DFT-r2SCAN run on Ag2ZnSnS4 [Pc] finished: calculated minimum vertical band gap = 1.089 eV
DFT-PBEsol run on Sr4Se2BrCl3 [Cm] finished: static dielectric constant κ = 8